First-principles data

formula  symmetry  case  theory  average Poisson strain [%]
trigonal Ge2SbAsTe5  P3m1  uniaxial strain ε = -0.8% along [1-100]  rev-vdW-DF2  0.231
trigonal CdZnO2  P3m1  uniaxial strain ε = -2% along [0001]  GGA-PBEsol  0.860